compound; symmetry; case; theory; typical nearest-neighbour Re–Re separation [angstrom]; typical dNN(Re→Cu) [angstrom]; typical nearest-neighbour Cu–Cu separation [angstrom]
Cu (copper); Fm-3m, #225; random distribution of Re on the Cu sublattice, 2.9 per 100 lattice sites; DFT-PBEsol; 3.95; 2.54; 2.51